- Si27C18O45H54 model of porous organosilicate glass (SiCOH) with two methyls for every three silicon atoms, one N2 molecule, at one supercell's bottleneck, with a closest N–H contact of 2.87 Å and its centre 2.82 Å from the nearest atom of the empty host: r2SCAN+rVV10 (remark: the glass is a bond-switching model; a lower path may be missing; the top is approximate, as no saddle converged) hop distance over the barrier 0.8 Å, maximum net displacement of a glass atom in the jump over the barrier 0.1 Å, activation energy for that single hop out of the shallower well (coarser computational settings) 0.00 eV, single-hop migration barrier from the deeper site (coarser settings) 0.00 eV
- amorphous SiO2 (densified), one HCl molecule, passing through a ring of 7 Si and 7 O at one periodic cell's bottleneck, centred 1.89 Å from the nearest atom of the undisturbed structure, closest contact 1.53 Å between H of the gas and O of the glass: r2SCAN+rVV10 (remark: the glass is a bond-switching model; for the intact gas, which may also react with the glass) hop distance over the barrier 4.3 Å, maximum net displacement of a glass atom in the jump over the barrier 0.9 Å, activation energy for that single hop out of the shallower well (coarser computational settings) 1.44 eV, single-hop migration barrier from the deeper site (coarser settings) 1.51 eV
- amorphous silicon oxycarbide with 9% C and no H (modelled as Si42C10O64), one HCl molecule, at one cell's bottleneck, in a ring of 9 Si and 9 O atoms, centred 2.43 Å from the nearest atom of the undisturbed glass, closest contact H to O 2.16 Å: r2SCAN+rVV10 (remark: the glass is a bond-switching model; for the intact gas, which may also react with the glass; the top is approximate, as no saddle converged) hop distance over the barrier 5.3 Å, maximum net displacement of a glass atom in the jump over the barrier 0.1 Å, activation energy for that single hop out of the shallower well (coarser computational settings) 0.75 eV, single-hop migration barrier from the deeper site (coarser settings) 0.97 eV